Simulation summary

PET-OMAD-S (machine-learned potential) gives Au2 Ba1 Ga2 in I4/mmm a lowest optical phonon frequency at Γ (imaginary shown as negative) of 54.99 1/cm. r²SCAN predicts that Ge1 Li1 Nb1 Os1 in F4̄3m has a V/N of 14 Å3/atom. mBEEF predicts that As4 Be2 Ge1 Sn1 in I4̄ (+1% biaxial strain in the (001) plane) has a calculated direct band gap of 1.363 eV. OFR2 gives Mo1 Pt4 W1 in P4/mmm (+1.6% uniaxial strain along [001]) an average DOS within approximately ±0.2 eV of the Fermi level of 0.669 states/eV per atom and a stress along the uniaxial loading direction (positive for tension) of 4.772 GPa. GGA-PBEsol gives Ca2 Cu1 La1 in P4mm a bulk modulus B of 27 GPa. PET-OMat-S (machine-learned potential) predicts that Ag3 K3 Sb2 in R3̄m has a stiffness matrix element C44 of 8.37 GPa, a Poisson's ratio (Voigt–Reuss–Hill average) of 0.325, a longitudinal wave velocity of the polycrystalline aggregate of 2.578 km/s, a shear sound speed (polycrystalline) of 1.313 km/s and an elastic Debye temperature θD of 137.6 K. r²SCAN gives Pt1 Rh1 in R3̄m a ρph(300 K) in the ab plane of 8.491 μΩ cm, a c-axis ρe-ph at room temperature of 7.037 μΩ cm, an e-ph coupling constant of 0.507 and an electron MFP at room temperature of 5.345 nm. OFR2 gives Pt4TeS3 in Pm (remark: doubtful: it includes the strain energy of another functional's geometry) a formation energy per atom of -0.2 eV atom⁻¹. HSE06 predicts that Ir1 Mo1 Nb1 Ti1 in F4̄3m (remark: without LO-TO splitting) has an ω_max(Γ) of 257 1/cm. r²SCAN gives CuAl3 in P2/c an e-ph coupling constant of 0.390 and an electron MFP at room temperature of 15.39 nm. GGA-PBEsol gives Sr4N2Se in Cmcm (on the lattice of Ca4N2Se) a calculated direct band gap of 0.580 eV. r²SCAN gives Ni1 V2 in Fmmm a cell length a of 3.238 Å, a lattice parameter b of 3.840 Å, a cell length c of 11.71 Å, a crystal density of 7.327 g/cm3 and an average nearest-neighbor distance ⟨dNN⟩ of 2.489 Å.